Crystal & Space group & Case & Theory & Remark & Result \\
\hline
ordered YCu2Sn0.5Ge1.5 & C222, orthorhombic & - & DFT-HSE06 & - & density of states within about 0.4 eV of the Fermi level 0.264 states/eV per atom \\
majindeite (Mg2Mo3O8) & - & - & DFT-PBEsol & doubtful: a label or description may not fit the structure that was computed & density of states within about 0.4 eV of the Fermi level 0.076 states/eV per atom \\
ZrTi5C6 & C2/m & neutral C vacancy (site 1 of 2), 36-atom cell & DFT-r2SCAN & - & density of states within about 0.4 eV of the Fermi level 0.191 states/eV per atom \\
Y8GeSe3S3 & R-3m, rhombohedral & neutral vacant selenium site (Va_Se), 30-atom cell & DFT-r2SCAN & - & density of states within about 0.4 eV of the Fermi level 0.435 states/eV per atom \\
YNiP2 & I-4m2, tetragonal & - & DFT (LDA) & - & density of states within about 0.4 eV of the Fermi level 0.340 states/eV per atom \\
ZrNb3V8 & P3m1 & neutral Nb vacancy (next to 3 Nb, 12 V and 1 Zr), 36-atom cell & r2SCAN+D3(BJ) & - & density of states within about 0.4 eV of the Fermi level 1.184 states/eV per atom \\
Co5PdNi6 & Cmmm, orthorhombic & - & DFT-HSE06 & - & density of states within about 0.4 eV of the Fermi level 0.299 states/eV per atom; spin polarisation near the Fermi level -34.53 %; largest spin moment on one atom 2.238 μB \\
ordered Hf0.6Ti0.4N & I4/mmm, tetragonal & neutral vacant hafnium site (Va_Hf) (site 2 of 2), 50-atom cell & DFT-HSE06 & - & density of states within about 0.4 eV of the Fermi level 0.261 states/eV per atom \\